- trigonal AlC<sub>2</sub>NbTi<sub>2</sub> [No. 156]: MACE-MPA-0 (machine-learned potential) elastic stiffness constant C<sub>44</sub> 104.3 GPa, ν (Hill average) 0.226, longitudinal sound velocity v<sub>l</sub> (polycrystalline) 7.808 km s⁻¹, polycrystalline transverse sound velocity 4.644 km s⁻¹, θ<sub>D</sub>^el 650.6 K